{"compound": "Al3 Ru2", "space_group": "I4/mmm, tetragonal", "system": "off-center F on the Ru site", "method": "RPBE + defect scattering theory", "remark": "not checked against measurements", "orientationally averaged specific residual resistivity (dilute limit) [μΩ cm per at.%]": 37.7}
{"compound": "gas-phase ion-pair formation e⁻ + BMe2I → BMeI⁺ + CH3⁻ + e⁻", "method": "r²SCAN-D4//ωB97X-D3(BJ)", "remark": "not checked against measurements", "thermodynamic threshold (T = 0 K) [eV]": 10.84}
{"compound": "InGaZnO4 quenched into the amorphous state at 270 K ps⁻¹", "system": "In atom (with a share of the trapped electrons; neighbours O at 2.15, 2.25, 2.31 and 2.47 Å; nearest metal In at 3.02 Å; 2.59 Å from the defect) at interstitial H (charge -1; as a hydroxyl; nearest metals Zn at 2.3 Å, In at 2.5 Å, In at 2.6 Å, In at 2.7 Å and In at 2.9 Å)", "method": "HSE06 on r²SCAN geometries", "remark": "such values missed their lab check, which had only other elements; a learned potential made the glass; metals trap two of the electrons, and in HSE06 such forms are almost never as stable as charge +1", "¹¹⁵In nuclear quadrupole coupling constant (C_Q) [MHz]": -271, "asymmetry parameter η of the electric field gradient tensor": 0.45}
{"compound": "beta-trisilicon tetranitride", "system": "Si vacancy defect (VSi), spin state with total moment 0 μB for defect charge -2 and 1 μB for defect charge -3", "method": "DD-r²SCAN", "remark": "a lower electronic state was found; one vibration describes it poorly; such barriers missed their lab check, and real ones can be far lower", "E_b,n (classical, CC diagram, q = -2 before capture) [eV]": 0.03, "Marcus-theory energy barrier to electron capture, initial charge -2 [eV]": 0.06}